Calculated properties

Q: What does mBEEF give for Pb₂HfS₄ (space group Pbam) (remark: doubtful: it includes the strain energy of another functional's geometry)?
A: The formation enthalpy is -1.03 eV atom⁻¹.

Q: What does rVV10 give for palladium diselenide (space group P2₁/c) (-3% biaxial strain in the (010) plane)?
A: The first-shell Pd bond distance (max.) is 2.533 Å and the strain perpendicular to the (010) plane is 1.623 %.